According to r²SCAN+U shifted to the HSE06 gap, FeDyGe2O7 [C2/m, No. 12] has a refractive index n for 589 nm light polarised at 56° to the c axis of 1.90, a refractive index along the b axis at 589 nm of 1.92 and a n(589 nm) at 28° from the a axis of 1.95. According to r²SCAN, Ru5FeSc2B2 [P4/mbm, No. 127] (remark: metallic, and in good metals electrons carry most of the heat) has a B/G of 2.12, a P-wave velocity VP of 6.52 km/s, a shear sound velocity of 3.50 km/s, a mean sound velocity vm of 3.91 km/s, a Debye temperature (ΘD) of 497 K and a minimum lattice thermal conductivity of 1.4 W/mK.